| formula | case | method | remark | ε(+2/+1) − E_VBM, In0.5Ga0.5As [eV] |
|---|---|---|---|---|
| missing O atom near the interface of an Al2O3 film on In0.5Ga0.5As(110) | 2.5 Å into the amorphous Al2O3 from interface 2, the lower (110) face of In0.5Ga0.5As against Al2O3, at a site bonded to 3 Al | TASK | one site in one model; one charge is only metastable; includes a wider rearrangement of the stack; not converged with the cell's size; a lower structure may be missing; the same calculation in HSE06 missed its lab check | 0.89 |